First-principles data

Calculations on an O atom (bonded to 2 Ga and 2 Zn at 1.90 to 2.10 Å) in amorphous Ga-Zn oxide (Ga:Zn = 5:1) (defect-free, quenched sample 8) with r2SCAN meta-GGA (remark: such values missed their lab check; a learned potential made the glass) yield a C_Q(¹⁷O) of 2.17 MHz and a quadrupolar asymmetry of 0.53. Calculations on an O atom (bonded to 2 Ga; 3.91 Å from the defect) at an O vacancy holding two H (charge +2; as one H on metal and a hydroxyl; the missing O was bonded to 3 Ga; nearest metals Ga at 1.8 Å, Ga at 2.1 Å, Ga at 2.1 Å, Ga at 3.1 Å and Ga at 3.6 Å) in amorphous In-Ga-O with In:Ga = 1:5 with r2SCAN meta-GGA (remark: such values missed their lab check; a learned potential made the glass) yield a C_Q(¹⁷O) of 5.37 MHz and a quadrupolar asymmetry of 0.62. With LAK on r2SCAN geometries, we obtain for an O atom (bonded to 3 In and 1 Zn; 3.98 Å from the defect) at interstitial H (charge +1; as a hydroxyl; nearest metals Zn at 2.5 Å, Zn at 2.5 Å, In at 2.7 Å, In at 3.0 Å and In at 3.0 Å) in amorphous In-Zn-O with In:Zn = 1:1 (remark: such values missed their lab check; a learned potential made the glass; the sign means little, as η is near 1) a C_Q(¹⁷O) of -1.05 MHz. Calculations on an O atom (bonded to 1 Ga and 2 Zn; 2.79 Å from the defect) at an O vacancy holding one H (charge -1; as H on metal; the missing O was bonded to 1 Ga and 2 Zn; nearest metals Zn at 1.5 Å, Ga at 1.6 Å, Zn at 1.9 Å, Ga at 3.2 Å and Zn at 3.2 Å) in amorphous Ga-Zn-O with Ga:Zn = 1:2 with HSE06 on r2SCAN geometries (remark: such values missed their lab check; a learned potential made the glass; metals trap two of the electrons, and in HSE06 such forms are almost never as stable as charge +1; the sign means little, as η is near 1) yield a C_Q(¹⁷O) of 4.31 MHz. Calculations on an O atom (bonded to 1 In and 2 Ga; 1.99 Å from the defect) at interstitial H (charge +1; as a hydroxyl; nearest metals In at 2.6 Å, In at 2.8 Å, In at 2.8 Å, Ga at 3.3 Å and In at 3.6 Å) in amorphous In-Ga-O with In:Ga = 2:1 with LAK on r2SCAN geometries (remark: such values missed their lab check; a learned potential made the glass) yield a C_Q(¹⁷O) of 2.57 MHz. With LAK on r2SCAN geometries, we obtain for an O atom (bonded to 3 Ga; 3.95 Å from the defect) at interstitial H (charge +1; as a hydroxyl; nearest metals Ga at 2.6 Å, Ga at 2.6 Å, Ga at 2.7 Å, Ga at 3.1 Å and In at 3.3 Å) in amorphous In-Ga oxide (In:Ga = 1:2) (remark: such values missed their lab check; a learned potential made the glass; includes a lasting rearrangement of the glass) a C_Q(¹⁷O) of 5.53 MHz. Calculations on an O atom (bonded to 4 In and 1 Zn at 2.08 to 2.42 Å) in amorphous In-Zn oxide (In:Zn = 2:1) (defect-free, quenched sample 5) with HSE06 on r2SCAN geometries (remark: such values missed their lab check; a learned potential made the glass) yield a C_Q(¹⁷O) of 2.64 MHz. Calculations on an O atom (bonded to 3 In; 2.96 Å from the defect) at interstitial H (charge -1; as H on metal; nearest metals In at 1.9 Å, In at 2.0 Å, In at 2.9 Å, In at 3.3 Å and In at 3.4 Å) in glassy In2O3 with LAK on r2SCAN geometries (remark: such values missed their lab check; a learned potential made the glass; the structure isn't a minimum in HSE06; usually not the lowest form at this charge) yield a C_Q(¹⁷O) of 4.80 MHz. With r2SCAN meta-GGA, we obtain for an O atom (bonded to 1 In and 2 Ga; 2.90 Å from the defect) at an O vacancy (charge 0; the missing O was bonded to 1 In and 2 Zn; nearest metals Zn at 1.8 Å, In at 1.8 Å, Zn at 1.8 Å, In at 3.4 Å and In at 3.4 Å) in amorphous InGaZnO_x (In/Ga/Zn molar ratio 1/3/2) (remark: such values missed their lab check; a learned potential made the glass) a C_Q(¹⁷O) of 3.73 MHz and a quadrupolar asymmetry of 0.78. Calculations on an O atom (bonded to 2 Ga and 1 Zn; 2.48 Å from the defect) at an O vacancy holding two H (charge +2; as one H on metal and a hydroxyl; the missing O was bonded to 2 Ga and 1 Zn; nearest metals Ga at 1.7 Å, Zn at 2.0 Å, Ga at 2.5 Å, Zn at 2.9 Å and Ga at 3.1 Å) in amorphous Ga-Zn oxide (Ga:Zn = 2:1) with HSE06 on r2SCAN geometries (remark: such values missed their lab check; a learned potential made the glass; includes a lasting rearrangement of the glass) yield a C_Q(¹⁷O) of 5.67 MHz. With r2SCAN meta-GGA, we obtain for an O atom (bonded to 3 Ga at 1.84 to 1.89 Å) (the highest in coupling of 4 such) in glassy Ga2O3 (quenched structure 5, no defects) (remark: such values missed their lab check; a learned potential made the glass) a C_Q(¹⁷O) of 6.04 MHz and a quadrupolar asymmetry of 0.63. With r2SCAN meta-GGA, we obtain for an O atom (bonded to 3 In and 1 Zn; 3.61 Å from the defect) at interstitial H (charge +1; as a hydroxyl; nearest metals In at 2.6 Å, In at 2.6 Å, Zn at 2.7 Å, In at 2.8 Å and In at 3.3 Å) in amorphous InGaZnO_x (In/Ga/Zn molar ratio 10/1/1) (remark: such values missed their lab check; a learned potential made the glass) a C_Q(¹⁷O) of 4.01 MHz and a quadrupolar asymmetry of 0.86.